Q: What does r²SCAN give for a neutral Ta vacancy (next to 8 Ta) in Ta7Mo in Im-3m (32-atom cell, Ta-rich)?
A: The energy of formation is 2.96 eV.

Q: What does HSE06 give for neutral antisite vanadium on the Au sublattice in Au2 Nb2 V1 in I4/mmm, No. 139 (pure-element reservoirs, 25-atom supercell) (remark: doubtful: it includes the strain energy of another functional's geometry)?
A: The energy of formation is 1.18 eV.

Task: estimate the GGA-PBEsol result for the V_O^0 defect (site 2 of 4) in Ge1 O8 Si2 Zn2 in P-1, No. 2 (pure-element reservoirs, 26-atom supercell) (remark: doubtful: it relaxed to a cell whose proportions differ from the given one's by over 8%).
Answer: energy of formation 4.78 eV

Task: estimate the GGA-PBEsol result for the V_Cu^0 defect in Au3 Cu1 La2 in Pmm2, No. 25 (pure-element reservoirs, 24-atom supercell).
Answer: energy of formation 0.54 eV

Task: estimate the HSE06 result for the Ru_Ge^0 defect in Ge1 Nb1 Ru1 in P-6m2, No. 187 (pure-element reservoirs, 36-atom supercell) (remark: doubtful: it includes the strain energy of another functional's geometry).
Answer: energy of formation 2.26 eV

Task: estimate the optB88-vdW result for a neutral Mg-on-Al antisite (4-fold site) in SrMgAl3 in I-4m2 (45-atom cell, from the pure elements) (remark: doubtful: it includes the strain energy of another functional's geometry).
Answer: energy of formation 0.37 eV

Task: estimate the vdW-DF-cx result for a neutral Al-on-La antisite in LaIrAl in Pnma (24-atom cell, from the pure elements) (remark: doubtful: it includes the strain energy of another functional's geometry).
Answer: energy of formation 1.38 eV

Q: What does optPBE-vdW give for the Ga_Y^0 defect (14-fold site) in Ag2 Ga1 In1 Y4 in R-3m, No. 166 (pure-element reservoirs, 32-atom supercell) (remark: doubtful: it includes the strain energy of another functional's geometry)?
A: The energy of formation is 0.75 eV.

Q: What does GGA-PBEsol give for the V_P^0 defect (site 1 of 3) in Al1 B2 In1 P4 in Pmm2, No. 25 (pure-element reservoirs, 32-atom supercell)?
A: The energy of formation is 2.32 eV.

Q: What does GGA-PBEsol give for the O_i^0 defect in Au1 Cu1 Si1 in F-43m, No. 216 (pure-element reservoirs, 24-atom supercell) (remark: doubtful)?
A: The energy of formation is -1.08 eV.

Q: What does AM05 give for the V_Se^0 defect (next to 2 Pd and 1 Sn) in Pd2 Se3 Sn1 Te3 in Cm, No. 8 (pure-element reservoirs, 27-atom supercell) (remark: doubtful: it includes the strain energy of another functional's geometry)?
A: The energy of formation is 1.03 eV.

Task: estimate the HSE06 result for a neutral Hf-on-Ti antisite in HfTiN2 in P63/mmc (32-atom cell, from the pure elements) (remark: doubtful: it includes the strain energy of another functional's geometry).
Answer: energy of formation -0.06 eV

Task: estimate the LAK result for the V_W^0 defect (next to 6 C) in C1 N1 Ta1 W1 in P-6m2, No. 187 (pure-element reservoirs, 32-atom supercell) (remark: doubtful: it includes the strain energy of another functional's geometry).
Answer: energy of formation 6.02 eV

Q: What does r²SCAN give for a neutral O vacancy (next to 1 Ag, 1 Pd and 2 Sc) in Sc3PdAg3O8 in C2/m (30-atom cell, from the pure elements)?
A: The energy of formation is 2.28 eV.

Q: What does r²SCAN+D3(BJ)-ATM give for the Ir_i^0 defect in F6 Ir1 Na2 in P-31m, No. 162 (pure-element reservoirs, 27-atom supercell)?
A: The energy of formation is 2.82 eV.

Task: estimate the r²SCAN+SOC result for a neutral Pd vacancy (8-fold site) in Pd2Te3 in R-3 (40-atom cell, Pd-rich) (remark: doubtful: it includes the strain energy of another functional's geometry).
Answer: energy of formation 0.44 eV

Task: estimate the GGA-PBEsol result for the V_O^0 defect (6-fold site) in O3 Sr1 Tc1 in Imma, No. 74 (pure-element reservoirs, 30-atom supercell).
Answer: energy of formation 4.20 eV

Task: estimate the HSE06 result for the B_i^0 defect in C6 Nb1 Ta5 in P-3m1, No. 164 (pure-element reservoirs, 48-atom supercell) (remark: doubtful: it includes the strain energy of another functional's geometry).
Answer: energy of formation 3.52 eV

Q: What does GGA-PBEsol give for a neutral Ga vacancy (site 3 of 3) in Y2PtGa8 in P4/mmm (33-atom cell, from the pure elements) (remark: doubtful)?
A: The energy of formation is 0.84 eV.

Q: What does r²SCAN give for a neutral Al-on-Sb antisite (site 2 of 2) in Al7As4Sb3 in Imm2 (28-atom cell, from the pure elements)?
A: The energy of formation is 2.98 eV.

Q: What does MACE-MPA-0 (machine-learned potential) give for the Vac_Ta^0 defect (site 3 of 3) in C6 Ta3 Ti1 V2 in P3m1, No. 156 (pure-element reservoirs, 48-atom supercell)?
A: The energy of formation is 4.20 eV.

Q: What does r²SCAN give for the V_Cl^0 defect (1-fold site) in Cl5 Cs2 In1 in I4mm, No. 107 (pure-element reservoirs, 32-atom supercell)?
A: The energy of formation is 2.93 eV.

Q: What does r²SCAN give for a neutral In vacancy in Au6In2Sn in C2/m (27-atom cell, from the pure elements) (remark: doubtful: it includes the strain energy of another functional's geometry)?
A: The energy of formation is 0.66 eV.

Q: What does HSE06 give for the V_La^0 defect in C1 Cr2 La2 Si2 in I4/mmm, No. 139 (pure-element reservoirs, 35-atom supercell) (remark: doubtful: it includes the strain energy of another functional's geometry)?
A: The energy of formation is 3.21 eV.

Task: estimate the rev-vdW-DF2 result for the S_W^0 defect (site 2 of 3) in Mo1 S2 Te6 W3 in Pmm2, No. 25 (pure-element reservoirs, 48-atom supercell) (remark: doubtful: it includes the strain energy of another functional's geometry).
Answer: energy of formation 3.38 eV

Q: What does HSE06 give for the Mo_W^0 defect (site 1 of 3) in Mo1 W7 in R-3m, No. 166 (32-atom host supercell, W-rich regime) (remark: doubtful: it includes the strain energy of another functional's geometry)?
A: The energy of formation is -0.02 eV.

Task: estimate the MS-PBEl result for the P_In^0 defect (next to 2 N) in As2 In4 N1 P1 in Pmm2, No. 25 (pure-element reservoirs, 32-atom supercell) (remark: doubtful: it includes the strain energy of another functional's geometry).
Answer: energy of formation 1.04 eV

Q: What does r²SCAN give for the Sb_Al^0 defect (next to 4 P) in Al2 In3 P3 Sb2 in Cm, No. 8 (pure-element reservoirs, 30-atom supercell)?
A: The energy of formation is 1.78 eV.

Task: estimate the GGA-PBEsol result for the V_Cl^0 defect (2-fold site) in Cl3 K1 Mn1 in I4/mcm, No. 140 (pure-element reservoirs, 30-atom supercell).
Answer: energy of formation 3.81 eV

Task: estimate the r²SCAN result for the V_Se^0 defect in Cd6 S1 Se2 Te3 in P-4m2, No. 115 (pure-element reservoirs, 24-atom supercell).
Answer: energy of formation 2.72 eV

Task: estimate the r²SCAN result for a neutral Ti-on-Al antisite in gamma-TiAl in P4/mmm (32-atom cell, Al-rich).
Answer: energy of formation 2.12 eV

Task: estimate the SOGGA11 result for a neutral Mg vacancy (next to 1 S and 3 Se) in Mg3Zn4S2Se5 in R3m (42-atom cell, from the pure elements) (remark: doubtful: it includes the strain energy of another functional's geometry).
Answer: energy of formation 5.24 eV